DFT results

| crystal | case | method | remark | result |
|---|---|---|---|---|
| acetylacetone (enol) adsorbed on α-cristobalite SiO2(101) with 4.9 Si-CH3 per nm² | adsorbed without dissociation, 0.61/nm² | r²SCAN+rVV10 | not checked against measurements; at best metastable, as a reacted form is lower in r2SCAN+rVV10 | adsorption energy E$_{ads}$ (negative = exothermic) -0.42 eV |
| SiMe3(OMe) adsorbed on fluorinated α-Al2O3(0001), with 15.3 bridging F per nm² | coverage 0.73 per nm², intact | HSE06-D3//r²SCAN+rVV10 | not checked against measurements | adsorption energy E$_{ads}$ (negative = exothermic) -0.50 eV |
| Ta(NMe2)5 adsorbed on Si(111), with one CH3 on each top Si atom | adsorbed without dissociation, 0.87/nm² | rev-vdW-DF2//r²SCAN+rVV10 | not checked against measurements | adsorption energy E$_{ads}$ (negative = exothermic) -0.57 eV |
| AlMeCl2 adsorbed on Ru(0001), with a full layer of H in fcc hollows | adsorbed without dissociation, 0.99/nm² | rev-vdW-DF2 | not checked against measurements; counts from the monomer, though the vapour can be largely dimers | adsorption energy E$_{ads}$ (negative = exothermic) -0.50 eV |
| atomic Cl adsorbed on bare NiSi(010), in the setting Pnma, whose b is the shortest axis | coverage of 0.89 × 10¹⁴ cm⁻² | rev-vdW-DF2 | not checked against measurements; may include a relaxation of the slab itself; the thin slab distorts; the surface is metastable, as it has a lower form | adsorption energy E$_{ads}$ (negative = exothermic) -3.75 eV; adsorption energy using one-half the total energy of free Cl$_2$ as the zero -2.34 eV |
| SiH$_2$Cl$_2$ on Si-terminated NbSi$_2$(10$\bar{1}$2) | - | r²SCAN+rVV10//rev-vdW-DF2 | the same calculation in rev-vdW-DF2 missed its lab check; some starts fell apart, so it may be short-lived | E$_{ads}$ (negative if bound) -0.94 eV; reaction energy to form it from the gases HCl, SiH$_4$ and H$_2$ -2.60 eV |
| GaEt3 adsorbed on hydroxylated anatase TiO2(001), with 4.7 terminal OH per nm² | coverage 0.78 per nm², intact | ωB97M-V//r²SCAN+rVV10 | not checked against measurements; the real surface's reconstruction is left out | adsorption energy E$_{ads}$ (negative = exothermic) -1.06 eV |
| CH$_3$C(CH$_2$)NC(CH$_3$)NCCH$_2$ adsorbed on Ni-terminated δ-Ni$_2$Si(100) (axes b < a < c) | - | r²SCAN+rVV10//rev-vdW-DF2 | the same calculation in rev-vdW-DF2 missed its lab check | E$_{ads}$ (negative if bound) -4.04 eV; reaction energy to form it from the gases CH$_4$, NH$_3$ and H$_2$ 7.71 eV |
| benzotriazole adsorbed on fluorinated monoclinic HfO2(-111), with 18.3 F per nm² | adsorbed without dissociation, 0.76/nm² | r²SCAN+rVV10 | not checked against measurements; the surface is metastable, as it has a lower form; a bond of the surface opens | adsorption energy E$_{ads}$ (negative = exothermic) -1.72 eV |
| TiCl$_4$ adsorbate on a hydroxylated Y$_2$O$_3$(111) surface (bixbyite structure) with a bridging OH coverage of 3.1 per nm² | adsorbed without dissociation, 0.52/nm² | RPA+rSE@PBEsol//r²SCAN+rVV10 | not checked against measurements; at best metastable, as a reacted form is lower in r2SCAN+rVV10 | adsorption energy E$_{ads}$ (negative = exothermic) -3.20 eV |
| CH$_3$ on an initially clean (100) surface of TiN | adsorbed without dissociation, 0.86/nm² | RPBE | the same calculation in r2SCAN+rVV10 missed its lab check | adsorption energy E$_{ads}$ (negative = exothermic) -1.46 eV |
| SiHCl$_3$ on the Ge(100)-(2×1):Cl surface, one Cl on every dimer atom | adsorbed without dissociation, 0.78/nm² | rev-vdW-DF2//r²SCAN+rVV10 | not checked against measurements | adsorption energy E$_{ads}$ (negative = exothermic) -0.24 eV |
| C2H2 adsorbed on Ir(111) precovered with 23.3 B per nm² | 1.03 nm² cell | r²SCAN+rVV10//rev-vdW-DF2 | the same calculation in rev-vdW-DF2 missed its lab check on clean surfaces; the surface itself rearranges; the layer rearranges into a higher form than its reference, and a lower one may exist; the search may have missed a lower arrangement of the layer | E$_{ads}$ (negative if bound) -4.41 eV; change in E$_{ads}$ with respect to the pristine surface (positive = less strongly bound) -1.03 eV |
| TaBr$_4$ on Al-terminated Al$_3$Ta(110) | - | r²SCAN+rVV10//rev-vdW-DF2 | the same calculation in rev-vdW-DF2 missed its lab check | E$_{ads}$ (negative if bound) -3.39 eV; energy of formation from Ta(s), HBr(g) and H$_2$(g) -6.03 eV |
| SnCl$_4$(ads) on β-Si$_3$N$_4$(0001), surface termination 6.0 NH$_2$/nm² + 6.0 NH/nm² | adsorbed without dissociation, 0.67/nm² | RPBE-D3//r²SCAN+rVV10 | not checked against measurements | adsorption energy E$_{ads}$ (negative = exothermic) -1.02 eV |
| WF$_6$ on an initially clean (110) surface of In$_{0.5}$Ga$_{0.5}$As | adsorbed without dissociation, 0.69/nm² | HSE06-D3//r²SCAN+rVV10 | the same calculation in r2SCAN+rVV10 missed its lab check; the alloy is an ordered stand-in | adsorption energy E$_{ads}$ (negative = exothermic) -0.73 eV |